Calculations on a free pair of neutral beryllium and gallium atoms (lowest electronic state found, positive if the Ga end is positive) with scalar-relativistic r2SCAN yield a dipole moment μ at an interatomic distance of 0.1 Å of -0.85 D, a dipole moment μ at an interatomic distance of 0.125 Å of -0.61 D, a dipole moment μ at an interatomic distance of 0.15 Å of -0.49 D, a dipole moment μ at an interatomic distance of 0.2 Å of -0.58 D, a dipole moment μ at an interatomic distance of 0.25 Å of -0.84 D and a dipole moment μ at an interatomic distance of 0.3 Å of -1.11 D.
With DD-RSH-CAM, we obtain for a Si-for-Al substitution in AlIn3As4 in P-43m (an ordered alloy) (remark: this method missed its lab check) a maximum stable charge state of 1 e and a lowest stable defect charge state of 0.00 e.